Simulation summary

- S1 Sc5 Se4 [Immm], (0 1 0) surface, 10.7 Å thick layer: HSE06 E$_{vac}$ − E$_{F}$ 2.98 eV
- Au1 La1 O3 [P2$_{1}$/m]: r²SCAN+rVV10 calculated lowest direct bandgap 2.191 eV
- HgZn2SSe2 [P3m1]: HSE06 cell parameter a 4.063 Å, unit-cell edge length c 10.07 Å
- Heusler MnFe$_{2}$Si, Au atom occupying a Fe lattice site (Au$_{\mathrm{Fe}}$), substitution level 1/16: TM (remark: doubtful: it includes the strain energy of another functional's geometry) ΔE$_{sub}$ 1.98 eV
- Al1 Co2 Cu2 [R-3m]: EAM (force field) (remark: without LO-TO splitting) highest Γ-point phonon frequency 296 cm^-1
- Pt3 Se5 Te3 Zr1 [P3m1], S atom occupying a Se lattice site (S$_{\mathrm{Se}}$) (site 5 of 5), substitution level 1/15: HISS DOS near E$_{F}$ (about ±0.4 eV) 0.239 states/eV per atom
- In5 La1 Ru1 [P4/mmm], neutral La monovacancy (V$_{\mathrm{La}}$), 28-atom simulation cell: HISS DOS near E$_{F}$ (about ±0.4 eV) 0.413 states/eV per atom
- Mn1 S4 Sb2 [P-1], N atom occupying a S lattice site (N$_{\mathrm{S}}$) (site 2 of 4), substitution level 1/16: TM (remark: not the ground state; doubtful: it includes the strain energy of another functional's geometry) ΔE$_{sub}$ 1.55 eV